First-principles data

Within HSE06, the ZrRuFeSn (110) surface (space group No. 216) (11.1 Å thick) is found to have a computed bandgap energy of 0.0 eV.

A (100) film of YbAu2Si2 (about 11 Å thick, with Ag for the outermost Au) was studied in r2SCAN (remark: doubtful), where its density of states within about 0.2 eV of the Fermi energy equals 0.364 states/eV per atom.

Within PET-OMat-S (machine-learned potential), Mg2Au3Ag4 (space group No. 12) (remark: without LO-TO splitting) is found to have a top zone-centre optical mode of 216 cm^-1.

Within r2SCAN, the ScHf2Zr3N6 (010) surface (space group No. 12) (4.8 Å thick) is found to have an average nearest-neighbor distance of 2.209 Å, an extent of the slab's atomic coordinates along the surface normal of 3.082 Å and a separation of the closest pair of atoms of 2.161 Å.